DFT results

HSE03 predicts that ordered Hf1.5Zr0.5Pd (space group P4mm, No. 99) has a density of electronic states g(E) within roughly 0.4 eV on either side of the Fermi level of 0.590 states/eV per atom.
optB88-vdW gives Ga2Sb4N3As3 (space group Pmm2, No. 25) a density of electronic states g(E) within roughly 0.4 eV on either side of the Fermi level of 0.275 states/eV per atom.
HSE06 gives LaPt3Al2 (space group P6/mmm, No. 191) (remark: doubtful) a density of electronic states g(E) within roughly 0.4 eV on either side of the Fermi level of 0.346 states/eV per atom.
MS-B86bl gives Ir10NiPt (space group I4/mmm, No. 139) a density of electronic states g(E) within roughly 0.4 eV on either side of the Fermi level of 1.036 states/eV per atom.
rMS-RPBEl predicts that Nb2Co3NiSi4 (space group C222) has a density of electronic states g(E) within roughly 0.4 eV on either side of the Fermi level of 0.526 states/eV per atom, a spin polarization near the Fermi level of 6.15 %, a maximum local spin moment of 0.261 μB and an enthalpy of mixing ΔH_mix from the I4/mmm end members NbNi2Si2 and NbCo2Si2 of 7.756 meV atom⁻¹.
rVV10 predicts that Mn2AsPSe8 (space group P-1, No. 2) has a density of electronic states g(E) within roughly 0.4 eV on either side of the Fermi level of 0.381 states/eV per atom, a spin polarization near the Fermi level of 1.64 %, a max. Γ phonon freq. (computed cell) of 302.8 cm^-1, a maximum local spin moment of 2.701 μB and an enthalpy of mixing ΔH_mix from the C2/m end members MnAsSe4 and MnPSe4 of 3.030 meV atom⁻¹.
optB86b-vdW predicts that ordered Co2Si0.5Ge0.5 (space group P4/mmm, No. 123) has a density of electronic states g(E) within roughly 0.4 eV on either side of the Fermi level of 1.579 states/eV per atom.
HSEsol gives NbMoPt6Zn4 (space group I4/mmm, No. 139) a density of electronic states g(E) within roughly 0.4 eV on either side of the Fermi level of 0.308 states/eV per atom.
r2SCAN+D3(BJ) predicts that TiTa2W3N6 (space group P3m1, No. 156) has a density of electronic states g(E) within roughly 0.4 eV on either side of the Fermi level of 0.354 states/eV per atom.
r²SCAN gives Al2MoNi (space group Cmmm, No. 65) a density of electronic states g(E) within roughly 0.4 eV on either side of the Fermi level of 0.536 states/eV per atom and a max. Γ phonon freq. (computed cell) of 351.1 cm^-1.
PBEsol predicts that Au3O2 (space group R-3m, No. 166) has a density of electronic states g(E) within roughly 0.4 eV on either side of the Fermi level of 0.407 states/eV per atom.
HSE06 predicts that Hf4Ta2Nb2Si3Ge (space group C2, No. 5) has a density of electronic states g(E) within roughly 0.4 eV on either side of the Fermi level of 0.361 states/eV per atom and an enthalpy of mixing ΔH_mix from the Immm end members Hf2TaNbGe2 and Hf2TaNbSi2 of -0.182 meV atom⁻¹.
r2SCAN+D3(BJ) gives LuZr3Al8 (space group P3m1) a density of electronic states g(E) within roughly 0.4 eV on either side of the Fermi level of 0.384 states/eV per atom.
HSE12s gives Nb4Mo (space group P-1, No. 2) a density of electronic states g(E) within roughly 0.4 eV on either side of the Fermi level of 0.941 states/eV per atom.
PBEsol predicts that Sn4Ge7Si (space group P3m1, No. 156) ((0001) biaxial strain, ε = -1%) has a density of electronic states g(E) within roughly 0.4 eV on either side of the Fermi level of 0.184 states/eV per atom, a strain-induced change in total energy of 2.158 meV atom⁻¹ and a mean in-plane stress σ_∥ (positive = tensile) of -1.313 GPa.
BEEF-vdW predicts that Mg2CoO3 (space group P-3m1) has a density of electronic states g(E) within roughly 0.4 eV on either side of the Fermi level of 0.359 states/eV per atom, a spin polarization near the Fermi level of -99.46 % and a maximum local spin moment of 2.568 μB.
PBEsol gives LaW2Si2C (space group P4/mmm, No. 123) a density of electronic states g(E) within roughly 0.4 eV on either side of the Fermi level of 0.443 states/eV per atom.
HSE12s predicts that hexagonal close-packed Mg has a density of electronic states g(E) within roughly 0.4 eV on either side of the Fermi level of 0.349 states/eV per atom.
r2SCAN+rVV10 predicts that Ti8Fe2ZnCd (space group I4/mmm, No. 139) (uniaxial [001] strain of -0.75%) has a density of electronic states g(E) within roughly 0.4 eV on either side of the Fermi level of 0.696 states/eV per atom, a strain-induced change in total energy of 0.251 meV atom⁻¹ and a longitudinal stress in uniaxial tension (+) or compression (−) of -0.779 GPa.
BEEF-vdW predicts that Sc2Co4BCSi2 (space group Amm2, No. 38) has a density of electronic states g(E) within roughly 0.4 eV on either side of the Fermi level of 0.528 states/eV per atom and an enthalpy of mixing ΔH_mix from the I4mm end members ScCo2BSi and ScCo2CSi of -4.837 meV atom⁻¹.
r²SCAN gives LaTi2CoIr (space group Cmcm, No. 63) a density of electronic states g(E) within roughly 0.4 eV on either side of the Fermi level of 0.857 states/eV per atom, a max. Γ phonon freq. (computed cell) of 313.0 cm^-1 and an enthalpy of mixing ΔH_mix from the I4/mmm end members LaTi2Ir2 and LaTi2Co2 of -10.84 meV atom⁻¹.
vdW-DF-cx gives Lu3Ni2O6 (space group I4/mmm, No. 139) a density of electronic states g(E) within roughly 0.4 eV on either side of the Fermi level of 0.257 states/eV per atom.
BEEF-vdW predicts that MgAuAl (space group F-43m) has a density of electronic states g(E) within roughly 0.4 eV on either side of the Fermi level of 0.395 states/eV per atom and a max. Γ phonon freq. (computed cell) of 250.2 cm^-1.
PBEsol gives MgNiO2 (space group P4/mmm, No. 123) a density of electronic states g(E) within roughly 0.4 eV on either side of the Fermi level of 0.437 states/eV per atom, a spin polarization near the Fermi level of -7.98 % and a maximum local spin moment of 0.266 μB.